Simulation summary

formula; space group; functional; result
Zr2Ta3Ga4; P21/c; r²SCAN; states at the Fermi level 0.49 per eV per atom
BaMgRhZn2; P4/mmm; r²SCAN; "field gradient Vzz (Ba) -1.22 ×10²¹ V/m²; field gradient's asymmetry (Ba) 0.00; quadrupole coupling size (Ba) 6.98 MHz; highest NQR line (Ba) 3.49 MHz; field gradient Vzz (Mg) -3.59 ×10²¹ V/m²; field gradient's asymmetry (Mg) 0.00"
MnCl2·H2O; Pnma; r²SCAN+U+rVV10; "mean Bader charge (Mn) 1.49 e; mean Bader charge (O) -1.26 e; mean Bader charge (H) 0.63 e; mean Bader charge (Cl) -0.74 e"
SrNiGe3; I4mm; r²SCAN; states at the Fermi level 0.34 per eV per atom
NaTlPb2Cl6; R3; r²SCAN+rVV10; "nearest neighbours (Na–Cl) 2.81 Å; nearest neighbours (Pb–Cl) 2.84 Å; nearest neighbours (Tl–Cl) 3.10 Å"
BaSi; Cmcm; r²SCAN; resistivity times mean free path along worst axis 148 ×10⁻¹⁶ Ω m²
NaHgNpBr6; P312; r²SCAN+U; calculated band gap 1.1 eV
Ba2RhIr; Amm2; r²SCAN; "plasma frequency 2.86 eV; rms Fermi velocity 4.41 ×10⁵ m/s; resistivity times mean free path 28.8 ×10⁻¹⁶ Ω m²; lowest plasma frequency 2.06 eV; highest plasma frequency 3.88 eV; resistivity times mean free path along best axis 17.9 ×10⁻¹⁶ Ω m²"
YPd4CuGa2; R-3m; r²SCAN; "electrons per atom (filled shells, Y 4d) 1.8; band centre from the Fermi level (filled shells, Y 4d) -2.67 eV; electrons per atom (filled shells, Pd 4d) 9.3; band centre from the Fermi level (filled shells, Pd 4d) -3.45 eV; electrons per atom (filled shells, Cu 3d) 9.7; band centre from the Fermi level (filled shells, Cu 3d) -2.64 eV"
Mg3RhGa; Pmmn; r²SCAN; "unscreened plasma energy of free electrons 5.59 eV; least unscreened plasma energy over polarisations 5.17 eV; lowest plasmon 12.88 eV; plasmonic quality −ε1/ε2 at 633 nm 0.31; sunlight absorbed by an opaque piece 35 %; daylight through a 10 nm film 25 %"
Ba6AsS3Cl2; C2/m; r²SCAN+rVV10; formation energy -2.3 eV/atom
Sr2SnO2Se2; C2/m; r²SCAN; mean electron effective mass 1.10 m_e
HfP2S8; P-4n2; r²SCAN+rVV10; bulk modulus 18 GPa
Ba2Au6GaSi2; R-3m; r²SCAN; states at Fermi level with spin-orbit coupling 0.33 per eV per atom
C6H15NO8; P21; r²SCAN+rVV10; "shear modulus 10.2 GPa; Young's modulus 26.8 GPa; Poisson ratio 0.31; density 1.60 g/cm³; hydrostatic bulk modulus 21.6 GPa; universal anisotropy index 2.0"
K6Co3Br14; P3; r²SCAN+U+rVV10; "nearest neighbours (Co–Br) 2.39 Å; nearest neighbours (K–Br) 3.21 Å"
C12H12N2O8U; P-1; r²SCAN+rVV10; "distance to the next conduction band 0.00 eV; hole mass 5.1 m_e; hole density of states mass 10 m_e; effective density of valence states at 300 K 8e+20 per cm³; distance to the next valence band 0.01 eV"
SrPdZnGa; R3m; r²SCAN; "absorption of a small sphere in water (400 to 700 nm) 39 μm²/μm³; absorption of a small sphere in water (700 to 1350 nm) 4.6 μm²/μm³"
PrZnSbO; P4/nmm; r²SCAN; "field gradient Vzz (Zn) -1.08 ×10²¹ V/m²; field gradient's asymmetry (Zn) 0.00; quadrupole coupling size (Zn) 3.18 MHz; highest NQR line (Zn) 0.954 MHz; field gradient Vzz (Sb) 3.23 ×10²¹ V/m²; field gradient's asymmetry (Sb) 0.00"
Zr4O; Cmce; r²SCAN; "unscreened plasma energy of free electrons 3.07 eV; least unscreened plasma energy over polarisations 2.54 eV; lowest plasmon 15.24 eV; sunlight absorbed by an opaque piece 43 %; daylight through a 10 nm film 20 %; width of hyperbolic range 0.00 eV"
BaAu5Ga3; Cmcm; r²SCAN; "interband ε2 (0.5 eV) 74; interband ε2 (0.75 eV) 55; interband ε2 (1 eV) 47; interband ε2 (1.25 eV) 40; interband ε2 (1.5 eV) 33; interband ε2 (2 eV) 16"
C12H12N4O4Zn; P-1; HSE; "calculated least direct gap 4.41 eV; calculated band gap with spin-orbit coupling 4.30 eV"
Cu4CrS4; I-42m; r²SCAN; bulk modulus 82 GPa
C7H9LiO9S; P-1; r²SCAN+rVV10; "gap slope with pressure 113 meV/GPa; calculated gap slope with log volume -1.93 eV; calculated least direct gap slope with log volume -1.95 eV; hydrostatic bulk modulus 17.1 GPa"